Computed values

* Sr2HfZrO6 (strontium hafnium zirconium oxide) in I4/m, on the lattice of Sr2HfTiO6: DFT (PBEsol) mean nearest-neighbour distance 2.115 Å, average of the 6 shortest interatomic distances from the Zr site 2.040 Å
* Pb2HfTiO6 (lead hafnium titanium oxide) in Pmm2, +1% biaxial strain in the (100) plane, other dimensions held: DFT (PBEsol) mean nearest-neighbour distance 2.045 Å, shortest Pb nearest-neighbour distance 2.489 Å, longest Pb bond length in the first coordination shell 2.910 Å
* Mn2Co3Ni3 intermetallic in Pmm2, +2.25% shear strain between [100] and [001]: DFT (PBEsol) mean nearest-neighbour distance 2.414 Å, shortest Ni nearest-neighbour distance 2.421 Å, longest Ni bond length in the first coordination shell 2.492 Å
* ordered Sc0.5In0.5N in C2/m, +1.6% biaxial strain in the (001) plane, other dimensions held: DFT (PBEsol) mean nearest-neighbour distance 2.289 Å, shortest Sc nearest-neighbour distance 2.247 Å, longest Sc bond length in the first coordination shell 2.320 Å
* Cd3TeS2 in Cmc2_1, +3.6% uniaxial strain along [100], other dimensions held: r2SCAN meta-GGA mean nearest-neighbour distance 2.631 Å, shortest Te nearest-neighbour distance 2.852 Å, longest Te bond length in the first coordination shell 2.867 Å
* TiTaNb5N7 (titanium tantalum niobium nitride) in I4mm, +1.2% shear strain between [001] and [100]: DFT (PBE) mean nearest-neighbour distance 2.167 Å, shortest Ti nearest-neighbour distance 2.066 Å, longest Ti bond length in the first coordination shell 2.186 Å
* LaMn3Si2 (lanthanum manganese silicide) in P6/mmm, on the lattice of LaOs3Si2: DFT (PBEsol) mean nearest-neighbour distance 2.584 Å, average of the 8 shortest interatomic distances from the Mn site 2.621 Å
* HgCdSeTe in R3m, on the lattice of HgZnSeTe: DFT (PBEsol) mean nearest-neighbour distance 2.791 Å, average of the 6 shortest interatomic distances from the Cd site 2.813 Å
* Ba3ZrTi2O9 (barium zirconium titanium oxide) in P-3m1, +1.5% shear strain between [0001] and [1-100]: DFT (PBEsol) mean nearest-neighbour distance 2.153 Å, shortest Ba nearest-neighbour distance 2.821 Å, longest Ba bond length in the first coordination shell 2.921 Å
* Ba4BiSb (barium bismuth antimonide) in I4mm, -2.4% biaxial strain in the (001) plane, other dimensions held: DFT (PBE) mean nearest-neighbour distance 3.583 Å, shortest Sb nearest-neighbour distance 3.549 Å, longest Sb bond length in the first coordination shell 3.782 Å
* NbW intermetallic in P4/mmm, on the lattice of NbRu: DFT (PBE) mean nearest-neighbour distance 2.752 Å, average of the 14 shortest interatomic distances from the W site 2.933 Å
* β-HgS, on the lattice of CdS: r2SCAN meta-GGA mean nearest-neighbour distance 2.542 Å, average of the 4 shortest interatomic distances from the Hg site 2.542 Å
* Sc3Ga2AlN6 (scandium gallium aluminum nitride) in P3m1, +3% biaxial strain in the (0001) plane, other dimensions held: DFT (PBE) mean nearest-neighbour distance 2.030 Å, shortest N nearest-neighbour distance 1.932 Å, longest N bond length in the first coordination shell 2.182 Å
* La2AgZnSb4 (lanthanum silver zinc antimonide) in P-4m2, -3% biaxial strain in the (001) plane, other dimensions held: r2SCAN meta-GGA mean nearest-neighbour distance 2.972 Å, shortest La nearest-neighbour distance 3.247 Å, longest La bond length in the first coordination shell 3.627 Å
* Ba3HfTi2O9 (barium hafnium titanium oxide) in P4/mmm, +6.75% shear strain between [100] and [001]: DFT (PBEsol) mean nearest-neighbour distance 2.144 Å, shortest Ti nearest-neighbour distance 1.951 Å, longest Ti bond length in the first coordination shell 2.034 Å
* GeSb2Se4, sheet, -0.8% biaxial strain in its plane: rev-vdW-DF2 mean nearest-neighbour distance 2.777 Å, separation of the outermost nuclei along the surface normal 10.61 Å, shortest Se nearest-neighbour distance 2.630 Å, longest Se bond length in the first coordination shell 2.992 Å
* Ge2C3 in R3m, -3% biaxial strain in the (0001) plane, other dimensions held: rVV10 mean nearest-neighbour distance 1.793 Å, shortest Ge nearest-neighbour distance 1.853 Å, longest Ge bond length in the first coordination shell 2.545 Å
* rutile (TiO2), +4.5% shear strain between [001] and [100]: DFT (PBEsol) mean nearest-neighbour distance 1.930 Å, shortest Ti nearest-neighbour distance 1.930 Å, longest Ti bond length in the first coordination shell 1.978 Å
* TiSiO4 in Cmmm, +1.5% biaxial strain in the (010) plane, other dimensions held: DFT (PBE) mean nearest-neighbour distance 1.862 Å, shortest Ti nearest-neighbour distance 1.947 Å, longest Ti bond length in the first coordination shell 2.024 Å
* GaBNSb in R3m, on the lattice of AlBNSb: DFT (PBEsol) mean nearest-neighbour distance 1.832 Å, average of the 3 shortest interatomic distances from the Ga site 2.051 Å
* HfSnS4 (hafnium tin sulfide) in P3m1, +2.25% shear strain between [1-100] and [11-20]: r²SCAN+D3(BJ) mean nearest-neighbour distance 2.538 Å, shortest S nearest-neighbour distance 2.528 Å, longest S bond length in the first coordination shell 2.578 Å
* In4PAsSb2 in R3m, -1.5% biaxial strain in the (0001) plane, other dimensions held: DFT (PBE) mean nearest-neighbour distance 2.672 Å, shortest P nearest-neighbour distance 2.569 Å, longest P bond length in the first coordination shell 2.662 Å
* GeScGaTe4 in I-4m2, on the lattice of GeScSbTe4: DFT (PBE) mean nearest-neighbour distance 2.969 Å, average of the 6 shortest interatomic distances from the Ga site 3.013 Å
* Li2AuAgSn2 intermetallic in P-6m2, +2% biaxial strain in the (0001) plane, other dimensions held: DFT-LDA mean nearest-neighbour distance 2.803 Å, shortest Sn nearest-neighbour distance 2.728 Å, longest Sn bond length in the first coordination shell 3.111 Å